DFT results

RbKC2 in No. 2 was studied in HSEsol (remark: doubtful: it includes the strain energy of another functional's geometry), where its total-energy difference E − E(ordered Pmmn) equals 20.50 meV atom⁻¹.